Compound; Space group; System; Method; Remark; Result
Si5Ge4Sn; Imm2; -; PET-OMat-S (machine-learned potential); -; lowest optical phonon frequency at Γ (imaginary shown as negative) 55.66 cm-1
CoGeO3; R32; treated as non-magnetic; PBEsol; -; "near-Fermi-level density of states (DOS, window half-width ≈ 0.4 eV) 0.667 states/eV per atom; energy relative to the ferromagnetically initialized state 348.5 meV per Co atom"
AlNb4; Fmmm; -; vdW-DF2; -; near-Fermi-level density of states (DOS, window half-width ≈ 0.2 eV) 0.982 states/eV per atom
NiCo3Zr2Si4; C222; -; r2SCAN; doubtful: it includes the strain energy of another functional's geometry; enthalpy of formation -0.78 eV per atom